First-principles data

Crystal	Space group	Theory	Remark	ΔHf [eV atom⁻¹]
Cr3Si-type Nb3Rh	-	DFT-LDA	doubtful: it includes the strain energy of another functional's geometry	-0.26
La2MgZnN	P4/mmm	PET-OMat-S (machine-learned potential)	-	-0.62
AsSeCl	P63mc	r2SCAN+D3(BJ)	-	-0.43
cubic Sc7In	Fm-3m	DFT (r2SCAN)	-	-0.12
CaSn4	I4/mmm	PBEsol+D3	-	-0.19
rhombohedral W2Si3C5	R3m	hybrid DFT (HSE06)	-	0.14
tetragonal MgSr2Al7	P-4m2	WC	doubtful: it includes the strain energy of another functional's geometry	-0.26
rhombohedral Li4SrAs2	R-3m	DFT (r2SCAN)	-	-1.02
monoclinic ScIn2Te2S2	Cm	hybrid DFT (HSE06)	-	-0.86
tetragonal CuAgCl2	P-4m2	PET-MAD-S 1.6 (machine-learned potential)	-	-0.57
trigonal HfZr3Ge2N2	P3m1	r2SCAN+rVV10	doubtful: it includes the strain energy of another functional's geometry	-1.34
SrRhGa3	I4mm	hybrid DFT (HSE06)	-	-0.61